RuAgGaAl [#216]
functional: HSE06
average volume per atom: 14.5 Å^3/atom

Y$_{2}$Ni$_{2}$Cu [#71]
functional: HSEsol
average volume per atom: 17.4 Å^3/atom

BaSbBi [#65], at 4.5 GPa
functional: MACE-MPA-0 (machine-learned potential)
average volume per atom: 33.2 Å^3/atom

Ta6PtSn [Pm-3]
functional: r²SCAN
average volume per atom: 17.9 Å^3/atom